Simulation summary

## elementary step SiI2OC(CH3)(CHC(CH3)(O))* → SiIOC(CH3)(CHC(CH3)(O))* + I* over the Ni/Si-terminated NiSi(111) slab
harmonic transition-state theory on RPBE//rev-vdW-DF2 results
remark: no saddle was found on the path
200 °C forward rate constant, log10(k/s⁻¹): 11.7
300 °C forward rate constant, log10(k/s⁻¹): 12.2
400 °C forward rate constant, log10(k/s⁻¹): 12.5
log10 of the reverse rate constant in s⁻¹ at 300 °C, per site at unit coverages: 8.7

## p(2×1)-O/Mo(110) (0.5 ML, threefold hollow), C atom (in CO; bonded to O, and to 3 Mo of the surface) of reacted W(CO)6 (split into C5O5W (on Mo and O) and CO (on Mo)), areal coverage of 0.89 per square nanometer
r2SCAN ΔSCF on r2SCAN+rVV10 geometries results
remark: its lab check passed, but had no case like this; other products may be lower
BE(C 1s) relative to the Fermi edge with single-line experimental calibration: 285.12 eV

## gaseous As(NH2), name: amidoarsenic
ωB97M-V//ωB97X-D3(BJ) results
As(4p) character of the attached electron's orbital at the anion's equilibrium geometry: 96 %
excess-electron orbital RMS radius (optimised anion): 1.9 Å

## monoclinic HfO2 (P21/c), Fe on Hf's site, charge +1, spin 5/2, about C1 symmetry, nucleus: Hf with 7 O at 2.04 to 2.25 Å, 3.13 Å from the atom with the most spin
r2SCAN on HSE06 geometries results
Voronoi spin population of the atom: 0.000 electrons

## N diffusion along the Σ3(111)[1-10] symmetric tilt GB in fcc Rh
RPBE results
remark: the same calculation in r2SCAN missed its lab check
barrier to interstitial diffusion of N along [1-10]: 0.99 eV
barrier to interstitial diffusion of N along [11-2]: 0.99 eV

## amorphous SiO2 with 4.1 OH per nm², reaction O-H* + Hf(OiPr)4 → O-Hf(OiPr)3* + iPrOH (Hf(OiPr)4 = tetraisopropoxohafnium) at a full inhibitor layer of acetic acid (bound by AcOH + OH* → C2H3O2* + H2O; 3.4 per nm²), less one molecule per cell,, 1.45 nm² cell, gas at 10 Pa
transition-state theory on r2SCAN+rVV10 results
remark: not checked against measurements; an unconfirmed saddle; one patch of a glass that a learned potential made; the slab has a lower form; with estimated vibrations
Arrhenius activation energy for reaction from the adsorbed state (250 °C): 0.70 eV
log10 of the attempt frequency for reaction from the adsorbed state in s⁻¹ at 250 °C: 13.1
log10(k/s⁻¹) from the adsorbed state at 250 °C: 6.4
base-10 logarithm of the reverse rate coefficient in s⁻¹ at 250 °C: 6.2
log10 of the reaction probability at 250 °C: 0.0

## a-InGaZnO (In:Ga:Zn = 4:2:3), In atom (bonded to 5 O; to 6 O without the defect; 2.24 Å from the defect) at an O vacancy (charge +2; the missing O was bonded to 2 In and 2 Zn; nearest metals In at 2.2 Å, Zn at 2.3 Å, Zn at 2.4 Å, In at 2.5 Å and In at 3.4 Å)
HSE06 on r2SCAN geometries results
remark: such values missed their lab check, which had only other elements; a learned potential made the glass
¹¹⁵In C_Q: -271 MHz

## third intermediate in the aqueous cleavage of the Si-N bond of SiH(NH2)2-NHSiH3 (a cluster model of hydrogen-rich nitride or polysilazane) by HF with H3O⁺, 3 further explicit waters, etchant at 1 mol/L, its parts already together, associative path; at this point: adduct
ωB97M-V/SMD//B3LYP-D4 results
Si-N WBO (bond to leaving group): 0.44
net atomic charge of the silicon centre from intrinsic atomic orbitals: 1.57 e
q_IAO(leaving N): -0.94 e

## a-InGaZnO (In:Ga:Zn = 1:1:2), O atom (bonded to 2 Ga and 1 Zn; 2.83 Å from the defect) at an O vacancy holding one H (charge +1; as H on metal; the missing O was bonded to 1 Ga and 2 Zn; nearest metals Ga at 1.8 Å, Zn at 2.0 Å, Zn at 2.5 Å, Zn at 3.5 Å and Zn at 3.7 Å)
r2SCAN results
remark: not checked against measurements; a learned potential made the glass; without the cell's charged background, about 0.2 eV higher per unit of positive charge; with the core hole its sign may differ
initial-state contribution to the O 1s binding energy shift from the average over O atoms in the defect-free film: 0.36 eV
defect-induced initial-state shift in the O 1s binding energy of the same atom: 0.30 eV

## gas-phase reaction Al(CH3)2Cl → Al(CH3) + CH3Cl
RPBE//PBE0-D3(BJ) results
remark: not checked against measurements
298 K enthalpy of reaction: 317.9 kJ/mol

## uncovered Ru(0001) compared with hydroxyl-covered monoclinic ZrO2(-111), bridging OH density 4.5 nm⁻², initial uptake of dicarbonyl(cyclopentadienyl)(ethyl)ruthenium with no inhibitor, at 10 Pa precursor
transition-state theory on r2SCAN+rVV10 (no better than guessing on published processes) results
remark: this method missed its lab check on sticking probabilities; first steps on ideal surfaces, not a film's selectivity; this approach missed its lab check on selectivity; uptake on Ru(0001) may be too high
log10 of the ratio of the uptake rate on Ru(0001) to that on ZrO2 at 150 °C: 14.4
log10 of the ratio of the uptake rate on Ru(0001) to that on ZrO2 at 250 °C: 11.7
log10 of the ratio of the uptake rate on Ru(0001) to that on ZrO2 at 350 °C: 9.9

## bare W(110) slab, reaction HfCp2Cl2 → Hf(C5H5)2Cl* + Cl* (HfCp2Cl2 = dichlorobis(cyclopentadienyl)hafnium) at a full inhibitor layer of (dimethylamino)trimethylsilane (bound by SiMe3(NMe2) → SiC5H14N* + ½ H2; 2.0 per nm²), less one molecule per cell,, 1.48 nm² slab cell, gas phase at 10 Pa
transition-state theory on optB88-vdW//r2SCAN+rVV10 results
remark: not checked against measurements; the product can fall back, so it assumes a further step that takes 1 s; with estimated vibrations
log10(r_net / s⁻¹) per site at 150 °C, competing reactions neglected: 4.1
log10(r_net / s⁻¹) per site at 250 °C, competing reactions neglected: 2.2
log10(r_net / s⁻¹) per site at 350 °C, competing reactions neglected: -0.5